We ran DFT (PBEsol) on the (110) surface of chalcopyrite ZnGeAs2 (I-42d) (8.1 Å film) and found that its surface energy is 0.71 J/m².
In the lab, TiO2 (rutile, P42/mnm) shows a mean surface energy of 2.2 J/m² (anhydrous surface). When the rutile TiO₂(100) surface (4.6 Å thick layer) is calculated with DFT (PBEsol), the surface energy is 0.76 J/m².
We ran WC on the B2 BeNi(110) surface (7.3 Å thick layer) (remark: doubtful: it includes the strain energy of another functional's geometry) and found that its surface energy is 2.59 J/m².
We ran DFT-LDA on the CuPt-ordered InGaP₂(11-20) surface (8.1 Å thick layer) (remark: doubtful: it includes the strain energy of another functional's geometry) and found that its surface energy is 0.80 J/m².
In experiments on VC (Fm-3m), the mean surface energy is 1.35 J/m². When the (001) surface of rock-salt VC (Fm-3m) (18.5 Å film) is calculated with revPBE (remark: doubtful: it includes the strain energy of another functional's geometry), the surface energy is 0.96 J/m².
When the (110) surface of YScAs2 (P4/mmm) (5.6 Å film) is calculated with DFT (PBE) (remark: doubtful: it includes the strain energy of another functional's geometry), the surface energy is 0.60 J/m².
Measurements on W (Im-3m) find a mean surface energy of 2.9 J/m². When the bcc W(110) surface (20.1 Å thick layer) is calculated with WC (remark: doubtful: it includes the strain energy of another functional's geometry), the surface energy is 3.52 J/m².
When the hexagonal YSc(11-20) surface (P-6m2) (10.3 Å thick layer) is calculated with DFT (PBEsol), the surface energy is 1.17 J/m².
We ran PET-OMat-S (machine-learned potential) on the orthorhombic In₂PAs(100) surface (Pmn2₁) (8.6 Å thick layer) and found that its surface energy is 0.50 J/m².
We ran DFT-LDA on the orthorhombic WP₂(010) surface (Cmc2₁) (22.3 Å thick layer) (remark: doubtful: it includes the strain energy of another functional's geometry) and found that its surface energy is 1.83 J/m².
We ran r2SCAN meta-GGA on the (010) surface of CoNiCu (Imm2) (3.6 Å film) (remark: doubtful: it includes the strain energy of another functional's geometry) and found that its surface energy is 2.07 J/m².
We ran DFT-LDA on the monoclinic PdNiSi₂(100) surface (P2₁) (4.5 Å thick layer) and found that its surface energy is 1.24 J/m².
We ran DFT (PBE) on the (001) surface of Hg3O2Cl2 (P21/c) (16.0 Å film) (remark: doubtful: the cells may differ in a second way, such as a distortion that only some of them made, so their differences needn't come from the stated change) and found that its surface energy is -0.08 J/m².
When the rocksalt CdS(001) surface (8.1 Å thick layer) is calculated with LAK (remark: doubtful: it includes the strain energy of another functional's geometry), the surface energy is 0.32 J/m².
We ran DFT-LDA on the (010) surface of SnGeS2 (Cm) (3.9 Å film) and found that its surface energy is 0.30 J/m².
In experiments on the (110) surface of GaP (F-43m), the surface energy is 1.9 J/m² (zinc-blende, (110) face). When the zincblende GaP(110) surface (7.8 Å thick layer) is calculated with CHGNet 0.3.0 (machine-learned potential), the surface energy is 0.40 J/m².
When the trigonal CdHgZnS₃(11-20) surface (P3m1) (4.1 Å thick layer) is calculated with DFT (PBE), the surface energy is 0.19 J/m².
When the orthorhombic AuGa(001) surface (Pnma) (6.3 Å thick layer) is calculated with PET-MAD-S 1.6 (machine-learned potential), the surface energy is 0.85 J/m².
We ran r2SCAN+rVV10 on the orthorhombic Pt₂GeSi(100) surface (Pmma) (9.8 Å thick layer) (remark: doubtful: it includes the strain energy of another functional's geometry) and found that its surface energy is 0.92 J/m².
We ran RPBE on the trigonal Ca₂PbF₆(10-10) surface (P-3m1) (3.5 Å thick layer) (remark: doubtful: it includes the strain energy of another functional's geometry) and found that its surface energy is 0.42 J/m².
We ran r2SCAN meta-GGA on the δ-TiH₂(111) surface (15.3 Å thick layer) and found that its surface energy is 1.35 J/m².
We ran DFT (PBE) on the trigonal Al₄PBi₂Sb(11-20) surface (P3m1) (6.5 Å thick layer) and found that its surface energy is 0.37 J/m².
When the (11-20) surface of CuGaTe2 (R-3m) (8.1 Å film) is calculated with DFT (PBE), the surface energy is 0.30 J/m².
When the orthorhombic MnCoNi₂B₂(110) surface (Fmm2) (5.4 Å thick layer) is calculated with DFT (PBEsol), the surface energy is 2.81 J/m².